DFT results

We ran r²SCAN+rVV10 on Li9SrPd3 (space group C2/m) and found that its bulk modulus B0 is 33 GPa.
When Y5ZrNbO12 (space group P1) is calculated with r²SCAN, the bulk modulus B0 is 161 GPa.
We ran r²SCAN+rVV10 on Nd5Tl2Te2 (space group Cmce) and found that its bulk modulus B0 is 58 GPa.
We ran r²SCAN+rVV10 on Sr5Nb4O15 (space group P-3m1) and found that its bulk modulus B0 is 137 GPa.